First-principles data

## MgHfO$_3$ (magnesium hafnate) [R-3], (0001) slab, slab: large
r2SCAN results
F adsorption energy with the functional used in this calculation: 1.596 eV